DFT results

Crystal & System & Method & Remark & Isotropic ⁶⁹Ga hyperfine coupling a [MHz] & Axial ⁶⁹Ga hyperfine coupling b (A∥ = a + 2b) [MHz] \\
\hline
GaN & calcium–scandium defect pair (Ca_Ga–Sc_Ga), charge +1, spin 1, about Cs symmetry, nucleus: Ga with 4 N at 1.91 to 1.99 Å, 1.99 Å from the atom with the most spin, mean of 2 alike & DD-PBE0 on HSE06 geometries & the isotropic part lacks core polarization & -40.3 & 0.91 \\